compound  case  functional  remark  d(Ge–Br) of the new bond in the product [angstrom]
Ge(111) with one H on each top Ge atom  etch step (*Ge)2GeBr2 + Br(g) → (*Ge)GeBr3 + *Ge• (Br• breaking the Ge-Ge back bond; once the site has reacted with 1 HBr), 1.25 nm² cell  r2SCAN+rVV10  its electronic state is in doubt  2.35